First-principles data

* monoclinic CsK2Co3Se6 in C2/m: DFT-LDA energy of mixing from KCoSe2 and CsCoSe2 in the R-3m structure 8.164 meV/atom